First-principles data

crystal  space group  theory  theoretical Eg [eV]
defect chalcopyrite CdGa2Te4  I-4  HSEsol  1.9